DFT results

- KAlSCl2 [Ima2]: derived from G0W0 with the Bethe-Salpeter equation (from r2SCAN) theoretical absolute difference between the optical band gap and 5.2 eV 0.22 eV
- RbLaO2 [R-3m]: derived from G0W0 with the Bethe-Salpeter equation (from r2SCAN) theoretical absolute difference between the optical band gap and 5.2 eV 0.34 eV
- α-NaOH: derived from G0W0 with the Bethe-Salpeter equation (from r2SCAN) theoretical absolute difference between the optical band gap and 5.2 eV 0.40 eV
- rubidium calcium hydride (RbCaH3) [Pm-3m]: derived from G0W0 with the Bethe-Salpeter equation (from r2SCAN) theoretical absolute difference between the optical band gap and 5.2 eV 0.19 eV
- YOBr [P4/nmm]: derived from G0W0 with the Bethe-Salpeter equation (from r2SCAN) theoretical absolute difference between the optical band gap and 5.2 eV 1.13 eV
- lithium aluminum sulfide (LiAlS2) [Pmc21]: derived from G0W0 with the Bethe-Salpeter equation (from r2SCAN) theoretical absolute difference between the optical band gap and 5.2 eV 0.09 eV
- sodium lithium oxide (NaLiO) [P4/nmm]: derived from G0W0 with the Bethe-Salpeter equation (from r2SCAN) theoretical absolute difference between the optical band gap and 5.2 eV 0.71 eV
- ordered BaHf0.5Zr0.5O3 [Fm-3m]: derived from G0W0 with the Bethe-Salpeter equation (from r2SCAN) theoretical absolute difference between the optical band gap and 5.2 eV 0.25 eV
- LiAlSeBr2 [C222]: derived from G0W0 with the Bethe-Salpeter equation (from r2SCAN) theoretical absolute difference between the optical band gap and 5.2 eV 0.11 eV
- lithium lanthanum tantalum oxide (LiLa2TaO6) [R-3]: derived from G0W0 with the Bethe-Salpeter equation (from r2SCAN) theoretical absolute difference between the optical band gap and 5.2 eV 0.91 eV